Within r2SCAN+rVV10, W2TeS3 (space group P3m1) is found to have a mass density of 8.30 g/cc, a formation energy with respect to competing phases of 69 meV/atom and an atomisation energy per atom of 5.40 eV per atom.
Within DFT-r2SCAN, orthorhombic TbNiGe (space group Pnma, no. 62) is found to have a mass density of 9.09 g/cc and a density of states at the Fermi level of 0.586 per eV per atom.
Within r2SCAN+rVV10, hexagonal ScRuGe (space group P6̄2m, no. 189) is found to have a mass density of 7.58 g/cc, a formation energy with respect to competing phases of -124 meV/atom, an atomisation energy per atom of 5.85 eV per atom and a density of states at the Fermi level of 0.27 per eV per atom.
RbIrF6 (space group R-3m) was studied in DFT-r2SCAN, where its mass density equals 4.97 g/cc, its formation energy with respect to competing phases equals -61 meV/atom and its atomisation energy per atom equals 3.79 eV per atom.
Within DFT-r2SCAN, wolframite InNbO₄ is found to have a mass density of 6.22 g/cc, a formation energy with respect to competing phases of -54 meV/atom and an atomisation energy per atom of 5.88 eV per atom.
monoclinic K₂Cd₃SnAs₄ (space group Cm, no. 8) was studied in r2SCAN+rVV10, where its mass density equals 5.04 g/cc, its formation energy with respect to competing phases equals -10 meV/atom, its atomisation energy per atom equals 2.57 eV per atom and its density of states at the Fermi level equals 0.08 per eV per atom.
Within DFT-r2SCAN, orthorhombic Fe₄Co (space group Cmmm, no. 65) is found to have a mass density of 8.15 g/cc, a formation energy with respect to competing phases of 6 meV/atom, an atomisation energy per atom of 4.78 eV per atom and a density of states at the Fermi level of 0.43 per eV per atom.
Within DFT-r2SCAN, rhombohedral Sr₃Sc₄O₉ (space group R3, no. 146) is found to have a mass density of 4.45 g/cc, a formation energy with respect to competing phases of 39 meV/atom and an atomisation energy per atom of 6.47 eV per atom.
Within DFT-r2SCAN, orthorhombic CsAsCl₄ (space group Pbcm, no. 57) is found to have a mass density of 2.85 g/cc, a formation energy with respect to competing phases of 36 meV/atom and an atomisation energy per atom of 2.80 eV per atom.
Within r2SCAN+rVV10, defect chalcopyrite HgIn₂Se₄ is found to have a mass density of 6.20 g/cc, a formation energy with respect to competing phases of -22 meV/atom and an atomisation energy per atom of 2.98 eV per atom. Experiment gives it a density of 6.3 g/cm³ (defect chalcopyrite).
Within r2SCAN+rVV10, monoclinic AgCo(SO₄)₂ (space group C2/m, no. 12) (spin polarization neglected) is found to have a mass density of 4.37 g/cc and an atomisation energy per atom of 4.36 eV per atom.
Within r2SCAN+rVV10, rock salt SrSe (space group Fm3̄m, no. 225) is found to have a mass density of 4.55 g/cc, a formation energy with respect to competing phases of -471 meV/atom and an atomisation energy per atom of 4.71 eV per atom. In the lab, it shows a density of 4.54 g/cm³ and a cohesive energy of 191 kcal/mol (298 K).
rhombohedral MgGeF₆ (space group R3̄, no. 148) was studied in r2SCAN+rVV10, where its mass density equals 3.84 g/cc, its formation energy with respect to competing phases equals -117 meV/atom and its atomisation energy per atom equals 4.58 eV per atom.
trigonal V₂C (space group P3̄m1, no. 164) was studied in DFT-r2SCAN, where its mass density equals 5.86 g/cc, its formation energy with respect to competing phases equals 12 meV/atom, its atomisation energy per atom equals 6.21 eV per atom and its density of states at the Fermi level equals 0.35 per eV per atom. Measurements on it find a density of 5.75 g/cm³ (Mo2C type, x-ray).
monoclinic SiICl₂ (space group P2₁/c, no. 14) was studied in rev-vdW-DF2, where its mass density equals 2.73 g/cc and its formation energy with respect to competing phases equals 35 meV/atom.
Within DFT-r2SCAN, 6H hexagonal perovskite Ba₃Cr₂MoO₉ is found to have a mass density of 6.41 g/cc, a formation energy with respect to competing phases of -50 meV/atom and an atomisation energy per atom of 5.74 eV per atom.
orthorhombic Ba(OH)Br (space group Pnma, no. 62) was studied in DFT-r2SCAN, where its mass density equals 4.43 g/cc, its formation energy with respect to competing phases equals -47 meV/atom and its atomisation energy per atom equals 4.35 eV per atom.
Within DFT-r2SCAN, monoclinic Cu₂CrTe₃ (space group C2/m, no. 12) is found to have a mass density of 6.62 g/cc, a formation energy with respect to competing phases of 38 meV/atom, an atomisation energy per atom of 3.24 eV per atom and a density of states at the Fermi level of 0.36 per eV per atom.
tetragonal Ti₅Te₄ (space group I4/m, no. 87) was studied in DFT-r2SCAN, where its mass density equals 5.97 g/cc, its formation energy with respect to competing phases equals -83 meV/atom, its atomisation energy per atom equals 4.40 eV per atom and its density of states at the Fermi level equals 0.52 per eV per atom.
Within DFT-r2SCAN, triclinic K₃NS₂O₆·H₂O (space group P1̄, no. 2) is found to have a mass density of 2.46 g/cc, a formation energy with respect to competing phases of 92 meV/atom and an atomisation energy per atom of 4.08 eV per atom.
Within DFT-r2SCAN, triclinic Ca₃Ga₃N₅ (space group P1̄, no. 2) is found to have a mass density of 4.37 g/cc, a formation energy with respect to competing phases of 35 meV/atom and an atomisation energy per atom of 4.36 eV per atom.
Within DFT-r2SCAN, orthorhombic NbFeSi (space group Pnma, no. 62) (spin polarization neglected) is found to have a mass density of 7.35 g/cc, an atomisation energy per atom of 5.74 eV per atom and a density of states at the Fermi level of 0.759 per eV per atom.
Fe13Si2 (space group P-1) was studied in DFT-r2SCAN, where its mass density equals 7.51 g/cc, its formation energy with respect to competing phases equals 11 meV/atom, its atomisation energy per atom equals 4.79 eV per atom and its density of states at the Fermi level equals 0.52 per eV per atom.
Within DFT-r2SCAN, cubic Ca₃ScAu₄ (space group Im3̄m, no. 229) is found to have a mass density of 8.98 g/cc, a formation energy with respect to competing phases of 62 meV/atom, an atomisation energy per atom of 3.78 eV per atom and a density of states at the Fermi level of 0.67 per eV per atom.